* otherwise H-terminated Si(001)-2×1 with +1.5% in-plane strain, reaction Cl* + H* → HCl(g) (recombinative desorption) with one atom from each of two neighbouring top atoms that aren't dimerised (SiH-Cl and SiH-H), surface cell area 2.44 nm²: transition-state theory on RPBE//r2SCAN+rVV10 (remark: r2SCAN+rVV10 missed its lab check on barriers; a lower path may exist) log10(k/s⁻¹) at 400 °C -1.9, log10(k/s⁻¹) at 600 °C 1.5, log10(k/s⁻¹) at 800 °C 3.7, log10(k/s⁻¹) at 1000 °C 5.2
* clean Si(001)-2×1, with its top layer of Ge, reaction SiH2Cl2(g) → SiHCl2* + H* (dissociative adsorption) at the two atoms of one dimer (bare Ge and bare Ge), 2.36 nm² cell: transition-state theory on r2SCAN+rVV10 (remark: this method missed its lab check on barriers) log10(k/s⁻¹) from the adsorbed state at 800 °C 9.5, log10(k/s⁻¹) from the adsorbed state at 1000 °C 9.9
* H-covered Ge(110), reaction H* + H* → H2(g) (recombinative desorption) at two top atoms that surface each other across a trough (Ge-H and Sn-H), 1.36 nm² cell: transition-state theory on HSE06-D3(BJ)//r2SCAN+rVV10 (remark: r2SCAN+rVV10 missed its lab check on barriers) log10(k/s⁻¹) at 300 °C 2.0, log10(k/s⁻¹) at 400 °C 3.9, log10(k/s⁻¹) at 500 °C 5.3
* α-cristobalite SiO2(101) with 4.9 single silanols per nm², reaction O-H* + SiMe3(NC4H8) → O-SiMe2(NC4H8)* + CH4 (first ligand exchange), 1.63 nm² cell: transition-state theory on ωB97M-V//r2SCAN+rVV10 (remark: r2SCAN+rVV10 missed its lab check on barriers) log10(k/s⁻¹) from the adsorbed state at 100 °C -13.8, log10(k/s⁻¹) from the adsorbed state at 200 °C -8.4, log10(k/s⁻¹) from the adsorbed state at 300 °C -5.0, log10(k/s⁻¹) from the adsorbed state at 400 °C -2.5